Simulation summary

With r2SCAN with HSE06 band edges, we obtain for the point defect $\mathrm{N_{O}}$ in Ba$_2$BiO$_6$Sb (R$\bar{3}$, #148) (in the growth environment that most promotes this defect) an energy of defect formation with the Fermi level at the gap centre of 2.77 eV.
Calculations on N on S's site in Ac3Si2S8I (C2/c) (site 8f at 0.15 0.1 0.85, in the growth that favours it most) with r2SCAN+rVV10 with HSE06 band edges (remark: further charges may be stable) yield an energy of defect formation with the Fermi level at the gap centre of 1.75 eV.